Simulation summary

Formula	Symmetry	System	Method	Remark	Result
wurtzite aluminium nitride	P6$_3$mc	$\mathrm{Ca_{Al}}$-$\mathrm{V_{N}}$ complex, net magnetization 0 μB (q = 0), 1 μB (q = -1)	hybrid DFT (HSE06)	such energies were too low in their lab check	vertical emission energy for recombination of a conduction band electron with the defect in charge state 0 0.19 eV; vertical optical ionization energy, electron to the conduction band, initial charge state -1 1.80 eV; photon energy of vertical emission on hole capture at charge -1, if radiative 3.79 eV; Franck-Condon photoionization energy for hole release from charge 0 5.40 eV
hafnium zirconate (HfZrO$_4$)	Pc	$\mathrm{O_{i}}$, net magnetization 0 μB (q = 0), 1 μB (q = -1)	HISS	a lower electronic state was found; one charge is never the lowest (negative U); the host also self-traps holes; such values missed their lab check	photon energy of vertical emission on hole capture at charge -1, if radiative 0.14 eV